Calculated properties

* galena (lead sulphide) (No. 225), Pt on the Pb site: r2SCAN+rVV10 dNN(Pt–S) at q = +2 2.44 Å, Pt dopant offset from the lattice site at q = +2 0.01 Å, dNN(Pt–S) at q = 0 2.41 Å, Pt dopant offset from the lattice site at q = 0 0.01 Å, dNN(Pt–S) at q = -2 2.30 Å, Pt dopant offset from the lattice site at q = -2 1.71 Å